First-principles data

InGaZnO₄ (amorphous, quench rate = 3 K/ps), In atom (neighbours O at 2.07, 2.09, 2.12 and 2.26 Å; nearest metal Ga at 2.81 Å; 2.02 Å from the defect) at an O vacancy holding one H (charge 0; as H on metal; the missing O was bonded to 2 In, 1 Ga and 1 Zn; nearest metals Zn at 1.9 Å, Ga at 1.9 Å, In at 2.0 Å, In at 2.4 Å and Zn at 3.2 Å)
functional: LAK on r2SCAN geometries
remark: not checked against measurements; a learned potential made the glass; it may ionize in a larger cell; the isotropic part lacks core polarization; this form is never the stable one in HSE06
isotropic ¹¹⁵In hyperfine coupling: 1438 MHz
principal ¹¹⁵In hyperfine value (smallest in size): 1369 MHz
principal ¹¹⁵In hyperfine value (middle in size): 1376 MHz
principal ¹¹⁵In hyperfine value (largest in size): 1570 MHz